Calculated properties

## BaTbAgS3 [C2/m]
DFT (r2SCAN) results
remark: 4f moments left out
net magnetic moment μ: 0.0 Bohr magnetons per atom

## La2Pt7Al12 [P-6, hexagonal]
DFT (r2SCAN) results
net magnetic moment μ: 0.0 Bohr magnetons per atom

## LaRh6GaGe3 [P-6m2]
DFT (r2SCAN) results
net magnetic moment μ: 0.0 Bohr magnetons per atom

## YPO4 [P21/c, monoclinic]
DFT (r2SCAN) results
net magnetic moment μ: 0.0 Bohr magnetons per atom

## HfVO4 [P2/c, monoclinic]
r²SCAN+U results
net magnetic moment μ: 0.0 Bohr magnetons per atom

## UMoO6 [P21/c, monoclinic]
r²SCAN+rVV10 results
net magnetic moment μ: 0.0 Bohr magnetons per atom

## NbW15Rh48 [Fmm2, orthorhombic]
DFT (r2SCAN) results
net magnetic moment μ: 0.0 Bohr magnetons per atom

## AgIn2SbTe2 [I-4m2, tetragonal]
HSE06+D3 results
net magnetic moment μ: 0.0 Bohr magnetons per atom